When TaTiBa₂O₆ (Fm3̄m) is calculated with r²SCAN, the volume is 13.3 Å³/atom. When GaAlSc₂N₄ (C2/m) ((001) in-plane biaxial strain of -1.2%) is calculated with r²SCAN, the lattice constant a is 9.902 Å, the lattice constant b is 3.038 Å, the lattice constant c is 5.369 Å, the density is 5.059 g/cm³, the mean distance to the nearest neighbour is 2.112 Å and the shortest distance from N to its first shell of neighbours is 2.070 Å. When ordered Ba₀.₅Ca₀.₅As (P6̄m2) is calculated with r²SCAN (remark: doubtful: the gap is so narrow that the bands may be inverted), the electron effective mass is 0.23 m_e. When Sc10CuAu (I4/mmm) is calculated with PET-OMat-S (machine-learned potential), the volume is 22.8 Å³/atom. We ran vdW-DF-C09 on Pt₃TeS₅ (Cm) and found that its volume is 19.1 Å³/atom. We ran HSE on ZnCd₂Se₂Te (Imm2) and found that its volume is 29.0 Å³/atom. We ran PET-OMAD-S (machine-learned potential) on W3MoAl2C2 (P3m1) and found that its lowest optical phonon at the zone centre (negative if imaginary) is 57.84 cm⁻¹. When wurtzite boron nitride ((112̄0) in-plane biaxial strain of -1%) is calculated with r²SCAN, the strain normal to the (11-20) plane is 0.208 %.